Computed values

| compound | symmetry | case | method | remark | result |
|---|---|---|---|---|---|
| AgSbSe3 | C2/m | neutral Sb vacancy, 30-atom cell, from the pure elements | vdW-DF2 | doubtful: it includes the strain energy of another functional's geometry | formation energy 1.24 eV |
| Au2BaSe4Si | I222, #23 | (001) slab, d_slab = 4.1 Å | DFT (PBEsol) | - | electron affinity 3.44 eV |
| Nb5Ta4Ti | P4/mmm, #123 | (101) slab, d_slab = 9.6 Å | MGGAC | doubtful | density of states within about 0.2 eV of the Fermi level 1.113 states/eV per atom |
| AlRu4Ti3 | Pmmm, #47 | neutral vacant Ti site (14-fold site), 32-atom supercell, elemental reference states | r2SCAN meta-GGA | - | formation energy 5.14 eV |
| wurtzite MgTe | P63mc | Mo substituting for Mg, 1 in 24 | r2SCANh | - | calculated gap between filled and empty levels 1.203 eV; net spin moment of the cell 4 μB; largest spin moment on one atom 3.131 μB |
| Bi2HfOS5Sr | P1, #1 | - | BEEF-vdW | doubtful: it includes the strain energy of another functional's geometry | energy of mixing from SrBi2HfO6 and SrBi2HfS6 in the R3 structure -18.01 meV/atom |
| zinc-blende InN | - | Ni on the In site, 3.7% Ni-doped | DFT (PBEsol) | doubtful: the moment doesn't fit the electron count, so bands are partly filled on this k-mesh | net spin moment of the cell 2.75 μB; largest spin moment on one atom 1.509 μB |
| La5Si3O | Fmmm | S substituting for O, 1 in 4 | SevenNet-0 (machine-learned potential) | - | substitution energy 2.78 eV |
| PbPo2Sn | R-3m, #166 | (11-20) slab, d_slab = 9.2 Å | MS2 | doubtful: it includes the strain energy of another functional's geometry | surface energy 0.32 J/m² |
| Hf4SiP | P4/mcc | (101) surface, 8.1 Å film | BLYP | - | calculated band gap 0.00 eV |
| AlLaMgPd2 | P4/nmm, #129 | (100) slab, d_slab = 6.4 Å | r2SCAN meta-GGA | - | work function 3.57 eV |
| Au8Ga2Sb | P-1 | neutral Ga-on-Au antisite (8-fold site), 33-atom cell | HISS | - | density of states within about 0.4 eV of the Fermi level 0.236 states/eV per atom |
| Al2Ta | Pnma, #62 | - | SG4 | - | density of states within about 0.4 eV of the Fermi level 0.403 states/eV per atom |
| TiMo2NbS8 | Imm2 | neutral S vacancy (site 3 of 4), 24-atom cell, from the pure elements | GAM | doubtful: it includes the strain energy of another functional's geometry | formation energy 2.39 eV |
| MgMoO6Sc2 | R3, #146 | - | DFT (PBEsol) | - | calculated widest gap near the Fermi level 2.691 eV; calculated gap between filled and empty levels 0.000 eV |
| Ag2HgS3SnTe | Cm, #8 | (010) slab, d_slab = 12.3 Å | BEEF-vdW | - | ionization energy 6.10 eV |
| ZnTiN2 | Pna21 | (010) surface, 9.7 Å film | PBEsol+DMFT | - | calculated band gap 2.55 eV |
| BaF6Os | R-3m, #166 | (11-20) slab, d_slab = 11.3 Å | HSE06 hybrid DFT | - | electron affinity 4.84 eV |
| N2OZr2 | I4/mmm, #139 | - | DFT (PBEsol) | without LO-TO splitting | highest zone-center phonon 750 cm⁻¹ |
| Ir2SnU2 | P4/mbm, #127 | - | DFT-LDA | - | density of states within about 0.2 eV of the Fermi level 2.192 states/eV per atom; spin polarisation near the Fermi level 61.00 %; largest spin moment on one atom 0.786 μB |
| AgIn2Ni3 | P-6m2, #187 | Si on the In site (6-fold site), substituted fraction x = 1/12 | DFT (PBEsol) | - | substitution energy -0.50 eV |
| beta-Y2Si2O7 | C2/m | Cu substituting for Si, 1 in 6 | PBEsol+DMFT | - | largest lasting moment of a d shell in the paramagnet 0.610 μB; largest instantaneous moment of a d shell 1.043 μB |
| Au2Ag2SnBi | I4mm | (100) surface, 4.1 Å film | DFT-LDA | - | calculated band gap 0.00 eV |
| V2CoNi2Si4 | I4mm | - | DFT (PBEsol) | - | density of states within about 0.2 eV of the Fermi level 0.606 states/eV per atom; shear modulus (Hill average) 54.83 GPa; Young's modulus (Hill average) 149.4 GPa; elastic constant C11 279.9 GPa; elastic constant C12 118.6 GPa; elastic constant C13 139.1 GPa |
| BaCu2Ga5 | Immm, #71 | (010) slab, d_slab = 14.2 Å | DFT (PBEsol) | - | density of states within about 0.2 eV of the Fermi level 0.300 states/eV per atom |
| Ge2HfSi6Ti3 | C2, #5 | neutral vacant Si site (next to 4 Ge, 1 Hf, 5 Si and 4 Ti), calculated in a cell of 36 atoms | HSE06 hybrid DFT | - | density of states within about 0.4 eV of the Fermi level 0.322 states/eV per atom |
| Fe3Si | Fm-3m, #225 | Zn on the Fe site (next to 4 Fe and 4 Si), substituted fraction x = 1/24 | r2SCAN meta-GGA | - | density of states within about 0.4 eV of the Fermi level 0.634 states/eV per atom; spin polarisation near the Fermi level -37.90 %; net spin moment of the cell 51.46 μB; largest spin moment on one atom 2.702 μB |
| AgCuIn2Te4 | I-42m, #121 | - | HSE06 hybrid DFT | - | formation energy -0.42 eV per atom |
| Bi2Li3Tb | P-3m1, #164 | (10-10) slab, d_slab = 8.0 Å | DFT (PBEsol) | - | work function 3.69 eV |
| BeNaP | P4/nmm, #129 | (100) slab, d_slab = 11.2 Å | WC | - | calculated band gap 1.37 eV |
| Pd2PuSi2 | I4/mmm, #139 | (100) slab, d_slab = 6.1 Å | DFT (PBEsol) | not the ground state | mean distance to the nearest neighbour 2.513 Å; distance between the film's outermost nuclei 4.140 Å; shortest distance between two atoms 2.340 Å |
| SbSc5Te4 | I4/m, #87 | neutral vacant Te site, 30-atom supercell, elemental reference states | r2SCAN meta-GGA | - | formation energy 2.99 eV |